Computed values

Q: What does rev-vdW-DF2 on r2SCAN+rVV10 geometries give for one H2O molecule in glassy GeO2 (lowest-energy site in one cell, centered 2.35 Å from the nearest atom of the pristine glass, shortest contact H–O 1.74 Å) (remark: not checked against measurements; a learned potential made the glass)?
A: The solution energy (from the free gas, negative if bound) is -0.81 eV.

Q: What does HSE06-D3(BJ)//r2SCAN+rVV10 give for the reaction Ge2H5* → GeH2* + GeH3* (decomposition of an adsorbed fragment; the group's GeH3 moves to a surface Si atom that is bonded to its site, and its Ge atom bonds to a surface Si atom that is bonded to its site) at neighbouring atoms of two dimers in one row (Si-Ge2H5 and Si-H) on otherwise clean Si(001)-2×1 (2.36 nm² cell) (remark: not checked against measurements; the reference surface relaxed to a lower form)?
A: The reaction energy (to the product, at the best site found) is -0.83 eV.

Task: estimate the LDA result for (In, V) co-doped rutile TiO2 with 1 In and 1 V on Ti sites in 16 formula units (lowest-energy arrangement identified, zero stress, space group Cm (No. 8)) (remark: not checked against measurements).
Answer: calculated band gap 1.58 eV

Task: estimate the HSE06 result for zirconium incorporated on the yttrium sublattice complexed with an yttrium monovacancy in C-type Y2O3 (charge -1, spin 1/2, on the Y site with 6 O at a mean 2.28 Å and the Y site with 6 O at a mean 2.28 Å, about C1 symmetry, nucleus: Y with 6 O at 2.11 to 2.40 Å, 2.4 Å from the atom with the most spin) (remark: this charge is never the stable one; the isotropic part lacks core polarization).
Answer: principal ⁸⁹Y hyperfine value (smallest in size) 3.86 MHz, principal ⁸⁹Y hyperfine value (middle in size) 5.81 MHz and principal ⁸⁹Y hyperfine value (largest in size) 6.17 MHz

Q: What does r2SCAN give for zinc incorporated on the gallium sublattice complexed with a hydrogen interstitial defect in zinc-blende GaAs (charge 0, C3v symmetry, local vibrational mode: the highest of 2, mainly a stretch of As-H) (remark: rough, as the stretch pulls hard on its neighbours)?
A: The harmonic wavenumber is 2204 cm-1, the harmonic wavenumber (64-site cell, one k-point) is 2209 cm-1 and the harmonic wavenumber (D in place of the defect's H) is 1567 cm-1.

Task: estimate the HSE06-D3(BJ)//r2SCAN+rVV10 with a CCSD(T) cluster correction result for the reaction O-Si(OH)(OEt)2* + H2O → O-Si(OH)2(OEt)* + EtOH (co-reactant's ligand exchange; following O-H* + Si(OEt)4 → O-Si(OEt)3* + EtOH and then O-Si(OEt)3* + H2O → O-Si(OH)(OEt)2* + EtOH; the grafted Si is bonded to one O of the surface) on α-cristobalite SiO2(101) with 4.9 single silanols per nm² (1.63 nm² cell) (remark: not checked against measurements).
Answer: adsorption energy before reaction (negative if bound) -0.74 eV, reaction energy (from the separated reactants to the separated products) 0.32 eV, reaction energy (from the separated reactants to the adsorbed products, before desorption) -0.64 eV and desorption energy of the gaseous product 0.96 eV

Task: estimate the RPBE result for a single Ir adatom on Al(111) with both in-plane lattice constants reduced by 1.5% (remark: not checked against measurements).
Answer: hopping diffusion barrier in the easiest direction 0.198 eV and barrier for exchange with a surface atom 0.520 eV

Task: estimate the r2SCAN on r2SCAN+rVV10 geometries result for a Si atom (in Cl4H3N2Si2; bonded to 3 Cl and Si) of the adsorbed product of the step N-Si(SiCl3)Cl2* + N2H4 → N-Si(SiCl3)Cl(NHNH2)* + HCl (earlier: Si2Cl6 binds at N-H and loses Cl as HCl; SiCl3 = trichlorosilyl) on β-Si3N4(0001) termination carrying 6.0 NH2 + 6.0 NH per nm² (surface coverage 0.67 nm⁻²) (remark: the product may have lower forms).
Answer: Bader charge of Si (ground state) 1.74 e, Bader charge of Si (with the core hole, counting its charge) 1.31 e and adsorbate's gain of Bader electrons with the core hole (which overstates the charge transfer) 0.13

Q: What does binary-encounter-Bethe (BEB) theory on Hartree-Fock orbitals with an ωB97M-V threshold give for gaseous W(C6H6)(CO)2 (name: (benzene)dicarbonyltungsten) (remark: not checked against measurements)?
A: The total electron-impact ionization cross section at 8 eV is 0.680 Å².

Q: What does ωB97M-V//r2SCAN+rVV10 give for the reaction MoO2Cl2 → MoO2Cl* + Cl* (dissociative adsorption) on bare hexagonal La2O3(0001) (1.20 nm² cell) (remark: r2SCAN+rVV10 missed its lab check on barriers; a higher saddle may lie on the way; a lower path may exist; the saddle covers only a later part of the step; the saddle covers only part of the step)?
A: The reverse barrier (largest rise from a minimum to a saddle) is 1.13 eV.

Task: estimate the r2SCAN result for the 14 O atoms (those within 4 Å of the defect) at an O vacancy holding one H (charge -1; as H on metal; the missing O was bonded to 1 Ga and 2 Zn; nearest metals Zn at 1.4 Å, Ga at 1.8 Å, Zn at 2.0 Å, Zn at 3.4 Å and In at 3.6 Å) in amorphous oxide with a metal composition of In:Ga:Zn = 1:1:4 (remark: not checked against measurements; a learned potential made the glass; it may ionize in a larger cell; metals trap two of the electrons, and in HSE06 such forms are almost never as stable as charge +1; without the cell's charged background, about 0.2 eV higher per unit of positive charge).
Answer: mean initial-state O 1s binding-energy shift (relative to the same atoms without the defect) -0.15 eV

Q: What does r2SCAN give for Ga-for-As substitution near the interface of pseudomorphic Al0.25Ga0.75As on GaAs(001) (GaAs side of interface 1, depth 0.9 Å, 4 Ga first neighbours) (remark: one site in one model; not converged with the cell's size; the same calculation in HSE06 missed its lab check)?
A: The effective correlation energy U (charge 0) is 0.32 eV and the effective correlation energy U (charge -1) is 0.37 eV.